First-principles data

Compound & Symmetry & Case & Functional & Co–N distance to the 3 nearest N neighbors [Å] & Longitudinal force constant ΦL(Co–N) for the 3 N atoms nearest to Co [eV/Å²] & Interatomic distance r(Co–N) to the 4th closest N atom [Å] & k_stretch(Co–N) for the 4th nearest N [eV/Å²] \\
\hline
wurtzite GaN & - & Co substitutional on Ga, charge -1, 3 unpaired electrons & DFT (r2SCAN) & 2.01 & 5.8 & 2.02 & 5.4 \\
wurtzite AlN & P63mc & Co on Al's site, charge -1, 3 unpaired electrons & hybrid DFT (HSE06) & 2.00 & 6.5 & 2.03 & 5.5 \\